First-principles data

Task: estimate the ωB97M-V//r2SCAN+rVV10 result for the etch step (*O)3Si(OH) + HCl(g) → (*O)2SiCl(OH) + *OH (HCl breaking the Si-O back bond) on amorphous SiO2 with 4.1 OH per nm² (at a site where one Si atom starts bonded to O at 1.59, O at 1.61, O at 1.64, O at 1.65 Å, 1.45 nm² cell) (remark: not checked against measurements; one patch of a glass that a learned potential made; one site of one small amorphous model; the surface is metastable, as it has a lower form).
Answer: adsorption energy of the unreacted molecule (negative = exothermic) -0.41 eV, ΔE_rxn (separated reactants → product) 0.54 eV and reaction energy relative to the separated reactants, at the most favorable site found -0.66 eV

Task: estimate the r2SCAN+rVV10 result for the reaction C2H2(g) → C2H2* (addition to dangling bonds; one C atom bonds to each site) at two neighbouring atoms of a step's edge (bare Si and bare Si) on otherwise H-terminated Si(001)-(2×1) with nonrebonded SB steps (A = 4.73 nm² per surface cell) (remark: not checked against measurements; one of the step's bonds has already formed).
Answer: precursor-state adsorption energy before reaction (negative = bound) -0.99 eV